* As3Se2 in R-3m: vdW-DF-cx theoretical density 6.10 g/cm^3, energy above the convex hull of competing phases 123 meV atom⁻¹, total DOS at the Fermi energy 0.63 per eV per atom